| crystal | symmetry | theory | formation energy [eV per atom] |
|---|---|---|---|
| As1 Cd1 P1 Sn1 | No. 24 | PBE+D3 | -0.15 |